We ran PBE+U on Ba4MoMn3O12 (No. 229) and found that its net magnetic moment μ is 0.55 μ_B/atom. We ran PET-OMat-S (machine-learned potential) on Sn2GeSi3N8 (No. 6) (-3% biaxial strain in the (010) plane, other dimensions held) and found that its strain energy per atom is 24.96 meV atom⁻¹ and its mean biaxial stress (tension positive) is -10.68 GPa. We ran r²SCAN on TiRuO4 (P-421m) (-1% uniaxial strain along [001]) and found that its volume is 10.4 Å³/atom. We ran GW (G0W0@PBE) on cubic perovskite LAO (-4.5% uniaxial strain along [111], other dimensions held) and found that its calculated energy band gap is 4.53 eV. As measured, unstrained LaAlO3 (perovskite) has a band gap of 5.6 eV (d-state bandgap).